DFT results

Calculations on the Al–Cl complex (Al_Si–Cl_C) in 4H-CSi (4H polytype, charge +1, spin 1/2, on the hexagonal site of C and the hexagonal site of Si, about Cs symmetry, nucleus: Cl with 3 Si at 2.24 to 2.48 Å and 1 Al at 2.30 Å, part of the defect, 2.48 Å from the atom with the most spin) with DD-PBE0 on HSE06 geometries yield a ³⁵Cl nuclear quadrupole coupling constant e²qQ/h of 12.2 MHz and a spin density integrated over the atom's Voronoi cell of 0.021 electrons.